DFT results

## InSbTe3 (space group R3m), temperature: 300, bands: hse06, doping: 19
Boltzmann transport in two models of scattering (r²SCAN's bands fitted to HSE06's, with spin-orbit coupling) results
two-signed thermoelectric power at T = 300 K: 0.0 uV/K